First-principles data

Mg₂Sb₂Zn (P3m1), neutral Mg_Zn defect, 45-atom cell | PBEsol | DOS within ~0.4 eV of E_F: 0.129 states/eV per atom
rubidium hexachlorotechnetate(IV) (Rb₂TcCl₆) (Fm3̄m) | LDA | DOS within ~0.4 eV of E_F: 0.855 states/eV per atom
GeSSc₂ (R3̄m), As_S defect, 1 in 7 | PBEsol | DOS within ~0.4 eV of E_F: 0.362 states/eV per atom
GdNiO3 (R-3c), N substituting for O, 16.7% N | v2-sregTM | DOS within ~0.4 eV of E_F: 0.274 states/eV per atom | electron spin polarization in an energy window around E_F: 33.05 % | net spin magnetisation per cell: 14.99 μ_B | maximum local spin moment: 6.790 μ_B
Ge₅TeY₈ (I4̄), neutral Cᵢ defect, 28-atom cell | HSE12s | DOS within ~0.4 eV of E_F: 0.441 states/eV per atom
HfN₄Ti₂Zr (R3̄m) | r²SCAN+SOC | DOS within ~0.4 eV of E_F: 0.387 states/eV per atom
Co₉Si₂Y (I4₁/amd), Pt_Co defect (12-fold site), 1 in 18 | N12 | DOS within ~0.4 eV of E_F: 1.241 states/eV per atom | electron spin polarization in an energy window around E_F: -33.13 % | net spin magnetisation per cell: 15.25 μ_B | maximum local spin moment: 0.969 μ_B
titanium(III) sulfide (Ti₂S₃) (R3̄) | HSE12s | DOS within ~0.4 eV of E_F: 0.371 states/eV per atom
CN₂Ti₃ (Cmcm) | HISS | DOS within ~0.4 eV of E_F: 0.273 states/eV per atom
Cu₄InMg (F4̄3m) | HSE06 | DOS within ~0.4 eV of E_F: 0.337 states/eV per atom
C₆NbTa₄V (P3m1), Ti_V defect, 1 in 4 | HSEsol | DOS within ~0.4 eV of E_F: 0.255 states/eV per atom
Cu₃Ga₂Y (P6₃/mmc), neutral v_Cu defect (12-fold site), 36-atom cell | PBEsol | DOS within ~0.4 eV of E_F: 0.451 states/eV per atom
AgInSe2 (R-3m), Sc substituting for Ag, 1 in 7 | HISS | DOS within ~0.4 eV of E_F: 0.142 states/eV per atom
platinum disulfide (PtS₂) (Pnnm) | LDA | DOS within ~0.4 eV of E_F: 0.545 states/eV per atom
Li₂Tl (Cmcm), In_Tl defect, 1 in 12 | r²SCAN+rVV10 | DOS within ~0.4 eV of E_F: 0.273 states/eV per atom
Y9Sn3PTe5 (C2), far pair | HSE06 | DOS within ~0.4 eV of E_F: 0.227 states/eV per atom